formula  symmetry  system  method  remark  result
Pb4Ca2SrS7  C2/m, monoclinic  carriers: holes  HSE06 hybrid DFT  -  mh* in the lightest direction (HSE06) 0.27 m0; maximum effective mass of holes over all directions with the HSE06 hybrid functional 3.17 m0; assured valence-band density of states effective mass at the HSE06 level 0.86 m0; p-type Fermi surface complexity factor calculated with the HSE06 hybrid functional 2.7; assured hole Fermi surface complexity factor (HSE06) 2.7; minimum same-k energy spacing between the topmost valence band and the next near the valence band maximum in HSE06 0.06 eV
AlCuTe2  Pmc2_1, orthorhombic  carriers: holes  HSE06 hybrid DFT  -  mh* in the lightest direction (HSE06) 0.24 m0; maximum effective mass of holes over all directions with the HSE06 hybrid functional 0.91 m0; assured valence-band density of states effective mass at the HSE06 level 0.43 m0; p-type Fermi surface complexity factor calculated with the HSE06 hybrid functional 1.0; assured hole Fermi surface complexity factor (HSE06) 1.0; minimum same-k energy spacing between the topmost valence band and the next near the valence band maximum in HSE06 0.10 eV
BeMg2Te3  Cmc2_1, orthorhombic  carriers: holes  HSE06 hybrid DFT  -  mh* in the lightest direction (HSE06) 0.74 m0; maximum effective mass of holes over all directions with the HSE06 hybrid functional 0.89 m0; assured valence-band density of states effective mass at the HSE06 level 0.97 m0; p-type Fermi surface complexity factor calculated with the HSE06 hybrid functional 1.3; assured hole Fermi surface complexity factor (HSE06) 1.3; minimum same-k energy spacing between the topmost valence band and the next near the valence band maximum in HSE06 0.01 eV
B3PS3  C222_1, orthorhombic  carriers: holes  HSE06 hybrid DFT  -  mh* in the lightest direction (HSE06) 0.65 m0; maximum effective mass of holes over all directions with the HSE06 hybrid functional 0.80 m0; assured valence-band density of states effective mass at the HSE06 level 0.83 m0; p-type Fermi surface complexity factor calculated with the HSE06 hybrid functional 1.2; assured hole Fermi surface complexity factor (HSE06) 1.2; minimum same-k energy spacing between the topmost valence band and the next near the valence band maximum in HSE06 0.05 eV
BeAg2SiSe4  Pc, monoclinic  carriers: holes  HSE06 hybrid DFT  -  mh* in the lightest direction (HSE06) 0.31 m0; maximum effective mass of holes over all directions with the HSE06 hybrid functional 1.38 m0; assured valence-band density of states effective mass at the HSE06 level 0.75 m0; p-type Fermi surface complexity factor calculated with the HSE06 hybrid functional 1.3; assured hole Fermi surface complexity factor (HSE06) 1.3; minimum same-k energy spacing between the topmost valence band and the next near the valence band maximum in HSE06 0.07 eV
AgMgBeAlTe4  Pc  carriers: holes  HSE06 hybrid DFT  -  mh* in the lightest direction (HSE06) 0.35 m0; maximum effective mass of holes over all directions with the HSE06 hybrid functional 1.10 m0; assured valence-band density of states effective mass at the HSE06 level 0.56 m0; minimum same-k energy spacing between the topmost valence band and the next near the valence band maximum in HSE06 0.05 eV
Ag2RaGeS4  I222, orthorhombic  carriers: holes  HSE06 hybrid DFT  -  mh* in the lightest direction (HSE06) 0.44 m0; maximum effective mass of holes over all directions with the HSE06 hybrid functional 0.66 m0; assured valence-band density of states effective mass at the HSE06 level 0.49 m0; p-type Fermi surface complexity factor calculated with the HSE06 hybrid functional 1.0; assured hole Fermi surface complexity factor (HSE06) 1.0; minimum same-k energy spacing between the topmost valence band and the next near the valence band maximum in HSE06 1.44 eV
RbErS2  R-3m  carriers: holes  HSE06 hybrid DFT  without spin-orbit coupling  mh* in the lightest direction (HSE06) 0.60 m0; maximum effective mass of holes over all directions with the HSE06 hybrid functional 4.79 m0; assured valence-band density of states effective mass at the HSE06 level 1.74 m0; p-type Fermi surface complexity factor calculated with the HSE06 hybrid functional 2.9; assured hole Fermi surface complexity factor (HSE06) 2.9; minimum same-k energy spacing between the topmost valence band and the next near the valence band maximum in HSE06 0.00 eV
Ag2Cu2MgCdSi2Te8  P1  carriers: holes  HSE06 hybrid DFT  -  mh* in the lightest direction (HSE06) 0.30 m0; maximum effective mass of holes over all directions with the HSE06 hybrid functional 0.96 m0; assured valence-band density of states effective mass at the HSE06 level 0.46 m0; p-type Fermi surface complexity factor calculated with the HSE06 hybrid functional 0.9; assured hole Fermi surface complexity factor (HSE06) 0.9; minimum same-k energy spacing between the topmost valence band and the next near the valence band maximum in HSE06 0.04 eV
Al2Cu2Te3Se  C2, monoclinic  carriers: holes  HSE06 hybrid DFT  -  mh* in the lightest direction (HSE06) 0.38 m0; maximum effective mass of holes over all directions with the HSE06 hybrid functional 0.85 m0; assured valence-band density of states effective mass at the HSE06 level 0.52 m0; p-type Fermi surface complexity factor calculated with the HSE06 hybrid functional 0.9; assured hole Fermi surface complexity factor (HSE06) 0.9; minimum same-k energy spacing between the topmost valence band and the next near the valence band maximum in HSE06 0.06 eV
MgCaSe2  R-3m, rhombohedral  carriers: holes  HSE06 hybrid DFT  -  mh* in the lightest direction (HSE06) 0.41 m0; maximum effective mass of holes over all directions with the HSE06 hybrid functional 1.04 m0; assured valence-band density of states effective mass at the HSE06 level 0.66 m0; p-type Fermi surface complexity factor calculated with the HSE06 hybrid functional 0.9; assured hole Fermi surface complexity factor (HSE06) 0.9; minimum same-k energy spacing between the topmost valence band and the next near the valence band maximum in HSE06 0.01 eV
TlGeCl3  Pc  carriers: holes  HSE06 hybrid DFT  -  mh* in the lightest direction (HSE06) 0.53 m0; maximum effective mass of holes over all directions with the HSE06 hybrid functional 1.50 m0; assured valence-band density of states effective mass at the HSE06 level 0.91 m0; p-type Fermi surface complexity factor calculated with the HSE06 hybrid functional 1.1; assured hole Fermi surface complexity factor (HSE06) 1.1; minimum same-k energy spacing between the topmost valence band and the next near the valence band maximum in HSE06 0.46 eV
CdAl2P4H4  I-4  carriers: holes  HSE06 hybrid DFT  -  mh* in the lightest direction (HSE06) 0.93 m0; maximum effective mass of holes over all directions with the HSE06 hybrid functional 0.95 m0; assured valence-band density of states effective mass at the HSE06 level 1.35 m0; p-type Fermi surface complexity factor calculated with the HSE06 hybrid functional 1.7; assured hole Fermi surface complexity factor (HSE06) 1.7; minimum same-k energy spacing between the topmost valence band and the next near the valence band maximum in HSE06 0.04 eV
Sr15SnW8O40  P1  carriers: both  HSE06 hybrid DFT  -  mh* in the lightest direction (HSE06) 21.08 m0; assured valence-band density of states effective mass at the HSE06 level 7.19 m0; p-type Fermi surface complexity factor calculated with the HSE06 hybrid functional 0.2; assured hole Fermi surface complexity factor (HSE06) 0.2; minimum same-k energy spacing between the topmost valence band and the next near the valence band maximum in HSE06 1.27 eV
BeGeN2  Pmc21  carriers: holes  HSE06 hybrid DFT  -  mh* in the lightest direction (HSE06) 0.52 m0; maximum effective mass of holes over all directions with the HSE06 hybrid functional 1.85 m0; assured valence-band density of states effective mass at the HSE06 level 1.19 m0; p-type Fermi surface complexity factor calculated with the HSE06 hybrid functional 1.3; assured hole Fermi surface complexity factor (HSE06) 1.3; minimum same-k energy spacing between the topmost valence band and the next near the valence band maximum in HSE06 0.07 eV
InTlS2  C2/c, monoclinic  carriers: holes  HSE06 hybrid DFT  -  mh* in the lightest direction (HSE06) 0.27 m0; maximum effective mass of holes over all directions with the HSE06 hybrid functional 0.76 m0; assured valence-band density of states effective mass at the HSE06 level 0.50 m0; p-type Fermi surface complexity factor calculated with the HSE06 hybrid functional 1.1; assured hole Fermi surface complexity factor (HSE06) 1.1; minimum same-k energy spacing between the topmost valence band and the next near the valence band maximum in HSE06 0.36 eV